First-principles data

Compound; Symmetry; System; Functional; Remark; Result
Be2Ge2P3Sb; C2, No. 5; on the lattice of Be2Ge2P3As; r2SCAN; -; bulk modulus 104 GPa
Hf2Mn3Ga; R-3m, No. 166; -; PET-OMat-S (machine-learned potential); without LO-TO splitting; highest-frequency Γ mode without LO–TO splitting 336 cm⁻¹
Au3Ag7; C2/m, No. 12; -; r2SCAN+D3(BJ)-ATM; -; formation energy from the elements -0.06 eV atom⁻¹
TlMnF3; Pm-3m; +2% uniaxial strain along [001], other dimensions held; LDA+U; -; magnetic moment per atom 0.00 μ_B/atom
Ta3W2Mo3; Imm2, No. 44; +1% biaxial strain in the (010) plane; r2SCAN; -; "average DOS within approximately ±0.2 eV of the Fermi level 0.522 states/eV per atom; E_strain 3.795 meV/atom; ⟨σ∥⟩ (tension positive) 3.795 GPa"
Fe3CoPtNi7; Pmmm, No. 47; -; PBEsol; -; distance from iron to the furthest atom in its first coordination sphere 2.569 Å
InSnO3; P-31m, No. 162; -2.4% biaxial strain in the (0001) plane; PBEsol+SOC; -; calculated direct gap Eg,dir 1.369 eV
Ti2Ir2CoCuAl2; P-4m2, No. 115; spins up-up-down; PBEsol; -; magnetic moment per atom 0.05 μ_B/atom
HfV2N; P4/nmm, No. 129; -; r2SCAN+SOC; -; formation energy from the elements -0.97 eV atom⁻¹
Sr2TaNO3; Immm, No. 71; -; M11; -; calculated energy band gap 7.07 eV
ZnCl2; -; two-dimensional (2D) nanosheet; PET-OMAD-S (machine-learned potential); -; softest optical mode frequency at q = 0 (negative if unstable) 120.2 cm⁻¹
Ge2TeS3; C2, No. 5; -1% uniaxial strain along [010]; HSE06; -; cell volume per atom 27.5 A^3/atom
C10H10O2S2; C2/c; +1.5% biaxial strain in the (010) plane, other dimensions held; r2SCAN+D3(BJ); doubtful; harmonic mean of the directional hole effective masses 3.658 m₀
Ba2ZnUO6; Fm-3m, No. 225; -; LAK; doubtful; harmonic mean of the directional hole effective masses 1.341 m₀
PtAgIr6; P4/mmm; -; r2SCAN; -; "ρ 20.64 g/cm^3; ⟨dNN⟩ 2.725 Å; lattice constant a 3.891 Å; c lattice constant 7.738 Å; mean distance between the iridium site and the 12 closest atoms 2.746 Å"
In3P2Sb; I4/mmm, No. 139; at 2 GPa; MACE-MPA-0 (machine-learned potential); -; cell volume per atom 23.0 A^3/atom